Co1 Rh2 Zr6 (space group Amm2) by DFT-r2SCAN → colour CIELAB (L*) 79, colour CIELAB (a*) 1, colour CIELAB (b*) 1, colour CIELAB (C*) 2
As5 Ge1 Sc8 (space group I-4) by DFT-r2SCAN → magnetic moment 0.3 μB/atom
Bi1 In1 Sn2 (space group R3m) by r²SCAN+rVV10 → field gradient Vzz (In) 3.21 ×10²¹ V/m², field gradient's asymmetry (In) 0.00, quadrupole coupling size (In) 59.9 MHz, highest NQR line (In) 9.98 MHz, field gradient Vzz (Bi) 29.1 ×10²¹ V/m², field gradient's asymmetry (Bi) 0.00
Au2 S1 (space group Cmcm) by DFT-HSE06 → calculated least direct gap 1.12 eV, calculated band gap with spin-orbit coupling 0.87 eV, calculated least direct gap with spin-orbit coupling 1.02 eV
KAg2(SeO3)2 (space group P-1) by r²SCAN shifted to the HSE06 gap → refractive index at 589 nm (at 46° from c) 1.46, refractive index at 589 nm (at 5° from a) 1.78, refractive index at 589 nm (at 38° from b) 2.50
TiPd8Cu2 (space group C2/m) by DFT-r2SCAN → mean Bader charge (Ti) 1.62 e, mean Bader charge (Pd) -0.27 e, mean Bader charge (Cu) 0.25 e
K2 Sr1 Te4 Th1 (space group P2/m) by r²SCAN+rVV10 → formation energy -1.6 eV/atom
HfTa2Cr8Al (space group P3m1) by DFT-r2SCAN → states at the Fermi level 0.62 per eV per atom
Ag1 Ga1 Sn1 (space group Cm) by DFT-r2SCAN → states at Fermi level with spin-orbit coupling 0.33 per eV per atom
Li3Mg2ReO6 (space group C2/m) by DFT-r2SCAN → quadrupole coupling size (Re) 846 MHz, highest NQR line (Re) 245 MHz
YZr5N4 (space group C2/m) by DFT-r2SCAN → permittivity at 633 nm (ε1) -0.10, permittivity at 633 nm (ε2) 18
Gd3 Ge3 Ru2 (space group Cmcm), 155Gd Mössbauer parameters by DFT-r2SCAN → mean isomer shift against a source in SmPd3 0.40 mm/s
Gd4SiCl6 (space group Pbam) by r²SCAN+rVV10 → states at the Fermi level 0.24 per eV per atom
Ba2SnAs2 (space group P4/mbm) by r²SCAN+rVV10 → mean Bader charge (Ba) 1.23 e, mean Bader charge (Sn) -0.40 e, mean Bader charge (As) -1.03 e
B1 La1 Pt3 (space group P4mm) by DFT-r2SCAN → nearest neighbours (Pt–B) 2.13 Å, nearest neighbours (La–Pt) 2.92 Å
NbNi2Zn2 (space group Cmmm) by DFT-r2SCAN → reflectance (450 nm) 52 %, reflectance (550 nm) 59 %, reflectance (633 nm) 67 %, reflectance (650 nm) 68 %
B2 Ga1 Hf2 Ru5 (space group P4/mbm) by DFT-r2SCAN → field gradient Vzz (Hf) -10.5 ×10²¹ V/m², field gradient's asymmetry (Hf) 0.30, quadrupole coupling size (Hf) 853 MHz, highest NQR line (Hf) 181 MHz, field gradient Vzz (Ga) 3.26 ×10²¹ V/m², field gradient's asymmetry (Ga) 0.00
Ba2 Ga6 Ni1 Rh1 (space group R-3m) by DFT-r2SCAN → absorption of a small sphere in water (400 to 700 nm) 14 μm²/μm³, absorption of a small sphere in water (700 to 1350 nm) 4.3 μm²/μm³
Bi2 Ir2 Nb1 Sc1 (space group Pmn21) by DFT-r2SCAN → mean Bader basin volume (Sc) 11.6 Å³, mean Bader basin volume (Nb) 15.6 Å³, mean Bader basin volume (Ir) 25.5 Å³, mean Bader basin volume (Bi) 25.7 Å³
Ag1 Cl4 Li1 Sr1 (space group Imma) by r²SCAN+rVV10 shifted to the HSE06 gap → onset of direct absorption at 1 per μm 4.98 eV, calculated onset above band gap 0.29 eV, onset of direct absorption at 10 per μm 6.00 eV, direct absorption at 589 nm 0.00 per μm, efficiency of an ideal solar cell 0.5 μm thick by direct absorption 0.0 %
Hf2 V3 W1 (space group R-3m) by DFT-r2SCAN → electrons per atom (filled shells, Hf 5d) 3.1, band centre from the Fermi level (filled shells, Hf 5d) -1.30 eV, electrons per atom (filled shells, V 3d) 3.9, band centre from the Fermi level (filled shells, V 3d) -1.13 eV, electrons per atom (filled shells, W 5d) 5.3, band centre from the Fermi level (filled shells, W 5d) -1.82 eV
Ag1 Al12 Mg16 (space group R3m) by DFT-r2SCAN → formation energy 0.0 eV/atom
Ni5Te2O12 (space group C2) by r²SCAN+U shifted to the HSE06 gap → calculated onset above band gap 0.06 eV, onset of direct absorption at 10 per μm 2.66 eV, direct absorption at 589 nm 1.0 per μm, efficiency of an ideal solar cell 0.5 μm thick by direct absorption 22.5 %
YTeCl (space group Pmmn) by DFT-HSE06 → calculated band gap 1.9 eV